formula; space group; case; functional; remark; result; measured
Mn3Co2IrSi6; C2/m, #12; -; r2SCAN+rVV10; doubtful: it includes the strain energy of another functional's geometry; heat of formation -0.35 eV/atom; -
SrCu2O3; Pmmn, #59; H replacing O (H_O) (6-fold site), on 1 of 24 sublattice sites; r2SCAN; -; electronic DOS in a window of about ±0.4 eV centered on the Fermi energy 0.308 states/eV per atom; -
Ti3Ir(110) surface; Fm-3m, #225; 8.8 Å thick film; PET-OMAD-S (machine-learned potential); -; surface energy σ 2.01 J m⁻²; -
LaCuW2O8; P-1; F substituting for O (site 7 of 8), 1 in 16; HSE06; -; "computed largest spacing between adjacent energy levels near the Fermi level 1.675 eV; computed ε(lowest unoccupied) − ε(highest occupied) 1.675 eV; total magnetization of the cell 1 μB; highest spin moment of any atom 0.426 μB"; -
CaHg2; P6/mmm, #191; neutral antisite Hg on the Ca sublattice (Hg_Ca), supercell of 36 atoms, under mercury-rich conditions; r2SCAN; -; energy of formation 0.27 eV; -
HfAsP(100) surface; P4/nmm, #129; 3.6 Å thick film; HISS; -; computed bandgap 1.08 eV; -
In5GeS4; I4/m, #87; -; AM05; -; electronic DOS in a window of about ±0.4 eV centered on the Fermi energy 0.253 states/eV per atom; -
Rb2LiHgF6; Fm-3m, #225; -; LDA; -; heat of formation -2.55 eV/atom; -
Ti3Pt2NiSi3; P3m1, #156; neutral missing Pt atom (v_Pt) (site 2 of 2), supercell size: 36 atoms, reference: pure elements; r2SCAN+rVV10; -; energy of formation 3.32 eV; -
La6BiAs3Te2; P-1, #2; -; r2SCAN; -; "a-axis length 4.478 Å; lattice constant b 9.065 Å; c-axis lattice parameter 10.11 Å"; -
La3NbO7; Cmcm; -; HSE06; -; "computed largest spacing between adjacent energy levels near the Fermi level 4.466 eV; computed ε(lowest unoccupied) − ε(highest occupied) 4.466 eV"; La3NbO7 (phase not stated): band gap = 3.9 eV (powder)
Mg2Lu Laves phase; -; -; PET-OMAD-S (machine-learned potential); -; mean atomic volume 23.9 Å³ per atom; -
Ca5LaN4(010) surface; C2/m, #12; 7.2 Å thick film; r2SCAN+SOC; -; electronic DOS in a window of about ±0.2 eV centered on the Fermi energy 0.277 states/eV per atom; -
TaSn2(101) surface; I4/mcm, #140; 6.5 Å thick film; optB88-vdW; doubtful: it includes the strain energy of another functional's geometry; surface energy σ 1.04 J m⁻²; -
YCuPb; -; (10-10)-cut slab, thickness ≈ 8 Å; r2SCAN; -; electronic DOS in a window of about ±0.2 eV centered on the Fermi energy 0.566 states/eV per atom; -
Mg4Au3In; R-3m; Mn substituting for Mg (next to 5 Au, 3 In and 6 Mg), 6.25% Mn; r2SCAN; -; "electronic DOS in a window of about ±0.4 eV centered on the Fermi energy 0.289 states/eV per atom; degree of spin polarisation around EF -9.23 %; total magnetization of the cell 3.792 μB; highest spin moment of any atom 4.157 μB"; -